Calculations on an O atom (bonded to 2 In, 1 Ga and 1 Zn; to 1 In, 1 Ga and 1 Zn without the defect; 2.84 Å from the defect) at interstitial H (charge -1; as H on metal; nearest metals In at 1.7 Å, Ga at 3.1 Å, Ga at 3.5 Å, Zn at 3.7 Å and Ga at 3.7 Å) in reduced-density amorphous InGaZnO$_{4}$ (ρ = 5.24 g cm⁻³) with HSE06 on r²SCAN geometries (remark: such values missed their lab check; a learned potential made the glass; usually not the lowest form at this charge) yield a C_Q(¹⁷O) of -2.89 MHz.